Calculated properties

monoclinic NbTaY₂O₈ (space group C2)
functional: HSE06 hybrid DFT
m_h* (harmonic average over directions): 1.715 m_e

monoclinic SnCdO₂ (110) (space group P2₁/m), film thickness 8.3 Å
functional: HSE06 hybrid DFT
electron affinity: 3.20 eV

monoclinic In₃Co₄Mn (space group C2/m)
functional: HISS
calculated band gap E_g: 0.00 eV

orthorhombic PtCa₂O₄ (100) (space group Pbam), film thickness 14.3 Å
functional: HSE06 hybrid DFT
surface formation energy: 1.97 J/m2

In4NP3, (11-20) film, about 10 Å thick, with Sb for the outermost P
functional: r2SCAN meta-GGA
electron affinity: 4.18 eV

Zr4InGe (space group P4/mcc), neutral Ge vacancy, 24-atom cell, from the pure elements
functional: r2SCAN meta-GGA
formation enthalpy: 3.46 eV

monoclinic PtSn₂TaSe₈ (space group Pm)
functional: r2SCAN+D3(BJ)
lattice parameter a: 8.842 angstrom
cell length b: 3.705 angstrom
length of lattice vector c: 9.113 angstrom

tetragonal RhYPO (100) (space group P4/nmm), film thickness 5.9 Å
functional: DFT-LDA
remark: doubtful: it includes the strain energy of another functional's geometry
surface formation energy: 1.66 J/m2

ErPt2 (space group Fd-3m), Ta substituting for Er, 1 in 8
functional: DFT (PBEsol)
remark: not the ground state; doubtful
substitution energy E_sub: 3.11 eV

NpAsTe (space group P4/nmm)
functional: DFT-LDA
D(E) averaged from about 0.2 eV below to about 0.2 eV above E_F: 2.971 states/eV per atom
spin polarization near E_F: 93.07 %
highest spin magnetic moment among all atomic sites: 3.379 Bohr magnetons

tetragonal AgNi₂Zr₂ (101) (space group P4/mbm), film thickness 8.9 Å
functional: r2SCAN meta-GGA
D(E) averaged from about 0.2 eV below to about 0.2 eV above E_F: 0.835 states/eV per atom

Mo3WS4Se4 (space group Pm)
functional: HSE06+D3
cell volume per atom: 19.0 Å3/atom

trigonal Al₂ScB₃N₆ (space group P31m)
functional: RPA@r2SCAN
remark: doubtful: it includes the strain energy of another functional's geometry
mixing enthalpy with respect to P3m1 AlBN₂ and P3m1 ScBN₂: 11.82 meV per atom

monoclinic Ga₅InP₅As (space group Cm), neutral vacancy on the P sublattice (site 1 of 5), 36 atoms per supercell
functional: r2SCAN meta-GGA
mean radial displacement of the defect's first coordination shell (positive outward): -0.563 angstrom
greatest distance moved by any host atom: 1.826 angstrom

tetragonal Co₈Fe (100) (space group I4/mmm), film thickness 3.7 Å
functional: PBEsol+DMFT
long-time d-shell moment in the paramagnet (maximum over sites): 1.814 Bohr magnetons
largest instantaneous d-shell moment m_inst: 2.378 Bohr magnetons
quasiparticle mass enhancement: 3.224

monoclinic Al₄CdSbAs₃Se (space group Pm)
functional: r2SCAN meta-GGA
formation energy: -0.56 eV/atom

monoclinic ZnNa₂PH (100) (space group P2₁/m), film thickness 12.0 Å
functional: HSE06 hybrid DFT
electron affinity: 0.92 eV

orthorhombic Si₂CN₄ (space group Aea2), Ni-for-Si substitution, 25% Ni substitution
functional: PBEsol+DMFT
long-time d-shell moment in the paramagnet (maximum over sites): 1.362 Bohr magnetons
largest instantaneous d-shell moment m_inst: 1.751 Bohr magnetons

trigonal Pb₆Se₅Te (space group P3̄m1)
functional: r2SCAN meta-GGA
lattice parameter a: 4.411 angstrom
length of lattice vector c: 21.61 angstrom
density: 8.053 g/cm^3
nearest-neighbor distance averaged over all atoms: 3.107 angstrom
minimum atomic pair distance r_min: 3.092 angstrom

monoclinic Ga₄Pd₈Y (space group C2/m), In-for-Ga substitution, sublattice concentration 1/8
functional: r2SCAN meta-GGA
lattice parameter a: 10.29 angstrom
cell length b: 8.822 angstrom
length of lattice vector c: 5.360 angstrom
average of the 10 shortest interatomic distances from the doping site: 2.714 angstrom
per-atom volume change ΔV/V_0: 1.907 %

zinc-blende MnN (space group F-43m)
functional: DFT-LDA
remark: doubtful: the average over energy may be far from the value at the Fermi level itself, and can even change the other way
D(E) averaged from about 0.4 eV below to about 0.4 eV above E_F: 0.911 states/eV per atom

monoclinic Fe₃Si₄ (010) (space group C2/m), film thickness 9.0 Å
functional: MS1
remark: doubtful: it includes the strain energy of another functional's geometry
surface formation energy: 1.90 J/m2

tetragonal ZnMgO₂ (100) (space group P4̄m2), film thickness 11.3 Å
functional: r2SCAN meta-GGA
ionization potential: 5.74 eV

Ba2GeBi5 (space group I4mm), neutral Bi vacancy (5-fold site), 32-atom cell, from the pure elements
functional: TPSS
remark: doubtful: it includes the strain energy of another functional's geometry
formation enthalpy: 0.89 eV